Simulation summary

NiB [C2/m, #12] by r2SCAN+rVV10 => density of states within about 0.4 eV of the Fermi level 0.287 states/eV per atom
Ca4TeSBr2 [P2/m, #10] by optPBE-vdW => volume 28.0 Å³ per atom
Al2InP3 [P3m1, #156], +1% biaxial strain in the (0001) plane, other dimensions held by GGA-PBEsol => energy relative to the unstrained cell 2.496 meV/atom, mean in-plane stress, positive in tension 1.849 GPa
BSiGeP [Cc] by WC => energy of mixing from BSi2P and BGe2P in the I-42d structure 0.265 meV/atom
Ni2Nb3Ta [Amm2, #38], -0.8% biaxial strain in the (100) plane by HISS => volume 15.1 Å³ per atom
Ti2MgO4 [Cmcm, #63] by GGA-PBEsol => volume 9.6 Å³ per atom
Ti2PdNiZn2In2 [P-4m2] by r2SCAN+rVV10 => energy of formation -0.31 eV per atom
InGaAu2Ba [F222, #22] by DFT-LDA => theoretical band gap 0.00 eV
Fe2Pt5Mn [I4/mmm, #139] by BLYP (remark: not the ground state) => theoretical band gap 0.00 eV
BiCaKI6 [P312, #149], +1.6% biaxial strain in the (0001) plane, other dimensions held by r²SCAN => lowest optical phonon at the zone centre (negative if imaginary) 20.82 cm⁻¹, mean electronic relative permittivity 3.762, long-wavelength refractive index (mean over directions) 1.940, birefringence (extraordinary less ordinary index) -0.137
Ga5N4Sb [R3m] by GGA-PBEsol (remark: without LO-TO splitting) => top optical phonon 689 cm⁻¹
Sc3Hf2AlRh6 [Immm], -3.6% biaxial strain in the (010) plane by r²SCAN (remark: without LO-TO splitting) => top optical phonon 295 cm⁻¹
Au4AgIn [C2/m], -1.6% uniaxial strain along [001] by r²SCAN (remark: without LO-TO splitting) => top optical phonon 155 cm⁻¹
Ga4P3Sb [Amm2, #38] by HSE => theoretical band gap 0.83 eV
AlNb [P2_1/m, #11] by r²SCAN => density 5.953 g/cm³, mean distance to the nearest neighbour 2.710 Å, lattice constant a 2.908 Å, lattice constant b 4.549 Å, lattice constant c 5.087 Å, β of the conventional cell 96.29 °
AuCoBa2N [P4/mmm, #123], at 1.5 GPa by PET-OMat-S (machine-learned potential) (remark: without LO-TO splitting) => top optical phonon 745 cm⁻¹
FeTiNb [Imma, #74] by optB88-vdW => density of states within about 0.2 eV of the Fermi level 1.070 states/eV per atom, spin polarisation near the Fermi level 15.71 %, largest spin moment on one atom 1.087 μB
Ga2NbTa2 [P4/mbm, #127] by PBEsol+DMFT => largest lasting moment of a d shell in the paramagnet 0.078 μB, largest instantaneous moment of a d shell 1.718 μB, mass enhancement of the quasiparticles 1.036
PbIn2GeTe2 [Cm, #8], +2% biaxial strain in the (001) plane by rVV10 => volume 37.3 Å³ per atom
AuKSi2 [P4/mmm, #123] by HSE => mean electron mass 0.41 electron masses
Sc2GeTe [R-3m, #166] by GGA-PBEsol => resistivity at 300 K 19.6 μΩ cm
Be4Te3Se [Amm2, #38], +3% biaxial strain in the (010) plane by SCAN+rVV10 => volume 22.7 Å³ per atom
In4AuPd [P4/mmm, #123] by GGA-PBEsol => lowest optical phonon at the zone centre (negative if imaginary) 68.31 cm⁻¹
ZnCu2Mg3Si2 [P3m1, #156], on the lattice of Mg3Ir2ZnSi2 by r2SCAN+rVV10 => density of states within about 0.2 eV of the Fermi level 0.260 states/eV per atom